amorphous InGaZnO4, O atom (bonded to 2 Ga and 1 Zn at 1.87 to 1.96 Å), defect-free, quenched sample 8 by HSE06 on r2SCAN geometries (remark: such values missed their lab check; a learned potential made the glass) → nuclear quadrupole coupling constant C_Q of ¹⁷O 5.17 MHz